Simulation summary

r2SCAN+U run on V4(P4O13)(PO4)(P2O7) (space group P-1) finished: magnetization M = 0.20 μB per atom
r2SCAN meta-GGA run on AgS2O7 (space group P-1) finished: bulk modulus = 31 GPa